First-principles data

DFT-HSE06 predicts that BaSrScRuO6 (space group F-43m) (remark: not the ground state) has a volume of 13.0 Å³/atom.